| crystal | symmetry | system | theory | remark | result |
|---|---|---|---|---|---|
| Cr3Mn2V3 | Pmmm, orthorhombic | Cr-site Sn (Sn_Cr) (next to 2 Cr and 6 V), 1 out of 12 | HSE | - | density of states N(E) averaged over approximately EF ± 0.4 eV 0.296 states/eV per atom |
| Bi2CuY6 | P31m, trigonal | - | HSE | - | density of states N(E) averaged over approximately EF ± 0.4 eV 0.591 states/eV per atom; degree of spin polarisation around EF 4.48 %; maximum spin magnetic moment on a single atom 0.513 Bohr magnetons |
| BFeSr | P4/nmm, tetragonal | Sr-site La (La_Sr), 1 out of 8 | DFT-LDA | - | density of states N(E) averaged over approximately EF ± 0.4 eV 0.911 states/eV per atom; degree of spin polarisation around EF -24.25 %; total spin moment per cell 4.984 Bohr magnetons; maximum spin magnetic moment on a single atom 0.677 Bohr magnetons |
| Cu4PdPt4 | I4/mmm, tetragonal | neutral vacancy on the Cu sublattice (V_Cu), supercell size: 27 atoms | GGA-PBEsol | - | density of states N(E) averaged over approximately EF ± 0.4 eV 0.869 states/eV per atom |
| IrRu | P-6m2, hexagonal | Ir-site Ni (Ni_Ir) (next to 12 Ir), Ni doping level: 25% | HSE12s | - | density of states N(E) averaged over approximately EF ± 0.4 eV 0.683 states/eV per atom |
| Co2Ni2Pd | R3m, rhombohedral | Pd-site Li (Li_Pd), Li doping level: 25% | vdW-DF2 | - | density of states N(E) averaged over approximately EF ± 0.4 eV 1.202 states/eV per atom; degree of spin polarisation around EF -59.31 %; total spin moment per cell 18.04 Bohr magnetons; maximum spin magnetic moment on a single atom 1.649 Bohr magnetons |
| W2MoVS8 | Imm2 | neutral S vacancy (site 2 of 4), 24-atom cell | N12 | - | density of states N(E) averaged over approximately EF ± 0.4 eV 0.245 states/eV per atom |
| RhYZn | P31m, trigonal | neutral Rh on the Y site (Rh_Y), supercell size: 27 atoms | HSE | - | density of states N(E) averaged over approximately EF ± 0.4 eV 0.360 states/eV per atom |
| ordered Hf0.5Ti1.5Cu | P4mm, tetragonal | neutral Hf on the Cu site (Hf_Cu) (13-fold site), supercell size: 24 atoms | OFR2 | - | density of states N(E) averaged over approximately EF ± 0.4 eV 0.914 states/eV per atom |
| bilayer nickelate La3Ni2O6 | - | O-site S (S_O) (4-fold site), 1 out of 18 | r2SCAN+rVV10 | - | density of states N(E) averaged over approximately EF ± 0.4 eV 0.152 states/eV per atom; degree of spin polarisation around EF -41.46 %; total spin moment per cell 6.369 Bohr magnetons; maximum spin magnetic moment on a single atom 1.253 Bohr magnetons |
| Ba2Zn | I4/mmm | Ag substituting for Zn, 1 in 9 | HISS | - | density of states N(E) averaged over approximately EF ± 0.4 eV 0.856 states/eV per atom |
| Al5Rh2 | P6_3/mmc, hexagonal | - | WC | - | density of states N(E) averaged over approximately EF ± 0.4 eV 0.175 states/eV per atom |
| Mo2NbW5 | I4/mmm, tetragonal | neutral vacancy on the W sublattice (V_W) (next to 8 W), supercell size: 32 atoms | r2SCAN+SOC | - | density of states N(E) averaged over approximately EF ± 0.4 eV 0.477 states/eV per atom |
| Zr8C4O3 | C2/m | Ge substituting for C (site 3 of 3), 1 in 8 | r²SCAN | - | density of states N(E) averaged over approximately EF ± 0.4 eV 0.342 states/eV per atom |
| Ag3Cu | P4/nmm, tetragonal | Ag-site Cd (Cd_Ag) (site 3 of 3), 1 out of 24 | HSE | - | density of states N(E) averaged over approximately EF ± 0.4 eV 0.254 states/eV per atom |
| BLaPt3 | Pm, monoclinic | neutral B on the Pt site (B_Pt) (12-fold site), supercell size: 30 atoms | GGA-PBEsol | - | density of states N(E) averaged over approximately EF ± 0.4 eV 0.303 states/eV per atom |
| CNNb2 | P6_3/mmc, hexagonal | C-site P (P_C), 1 out of 8 | GGA-PBEsol | - | density of states N(E) averaged over approximately EF ± 0.4 eV 0.417 states/eV per atom |
| Ba2LuO6W | Fm-3m, cubic | - | GGA-PBEsol | - | density of states N(E) averaged over approximately EF ± 0.4 eV 0.285 states/eV per atom |
| Al2C3Ti4W | R3m, rhombohedral | neutral W on the Ti site (W_Ti) (site 3 of 4), supercell size: 40 atoms | optPBE-vdW | - | density of states N(E) averaged over approximately EF ± 0.4 eV 0.398 states/eV per atom |
| Ag2LaSn2 | P4/nmm, tetragonal | - | GGA-PBEsol | - | density of states N(E) averaged over approximately EF ± 0.4 eV 0.389 states/eV per atom |
| In3Y | C2/m, monoclinic | - | r2SCAN+rVV10 | - | density of states N(E) averaged over approximately EF ± 0.4 eV 0.382 states/eV per atom |
| CGe6Sn5 | Cm, monoclinic | - | HSE | - | density of states N(E) averaged over approximately EF ± 0.4 eV 0.072 states/eV per atom |
| Al3Cu2PdZr3 | P-62m, hexagonal | - | r2SCAN+SOC | - | density of states N(E) averaged over approximately EF ± 0.4 eV 0.504 states/eV per atom |
| Fe5Ni6Si | C2/m, monoclinic | - | GGA-PBEsol | - | density of states N(E) averaged over approximately EF ± 0.4 eV 0.841 states/eV per atom; degree of spin polarisation around EF -29.28 %; maximum spin magnetic moment on a single atom 2.454 Bohr magnetons |
| Co4Ni3Pd | C2/m, monoclinic | neutral Ni on the Co site (Ni_Co) (next to 9 Co and 3 Ni), supercell size: 32 atoms | r²SCAN | - | density of states N(E) averaged over approximately EF ± 0.4 eV 0.947 states/eV per atom; degree of spin polarisation around EF -71.30 %; total spin moment per cell 38.92 Bohr magnetons; maximum spin magnetic moment on a single atom 2.044 Bohr magnetons |
| ordered Ta1.5Nb1.5Pt | R32, rhombohedral | - | r2SCAN+SOC | - | density of states N(E) averaged over approximately EF ± 0.4 eV 0.936 states/eV per atom |
| Pb3SeZr5 | P6_3/mcm, hexagonal | neutral Pb self-interstitial (Pb_i), supercell size: 36 atoms | HSE | - | density of states N(E) averaged over approximately EF ± 0.4 eV 0.378 states/eV per atom |
| C4CrMoTi2 | P-1, triclinic | - | GGA-PBEsol | - | density of states N(E) averaged over approximately EF ± 0.4 eV 0.398 states/eV per atom; maximum spin magnetic moment on a single atom 0.906 Bohr magnetons |
| ordered Sc1.5Al0.5N | P6_3/mmc, hexagonal | neutral vacancy on the Al sublattice (V_Al), supercell size: 48 atoms | GGA-PBEsol | - | density of states N(E) averaged over approximately EF ± 0.4 eV 0.393 states/eV per atom |
| AlCu9NiRu | P3m1, trigonal | neutral vacancy on the Cu sublattice (V_Cu) (next to 8 Cu), supercell size: 36 atoms | HSE | - | density of states N(E) averaged over approximately EF ± 0.4 eV 0.366 states/eV per atom |
| O6TaTiV2 | R3, rhombohedral | - | r2SCAN+rVV10 | doubtful: the average over energy may be far from the value at the Fermi level itself, and can even change the other way | density of states N(E) averaged over approximately EF ± 0.4 eV 0.353 states/eV per atom |
| CuInGaTe4 | P222 | - | PBEsol+D3(BJ) | - | density of states N(E) averaged over approximately EF ± 0.4 eV 0.537 states/eV per atom |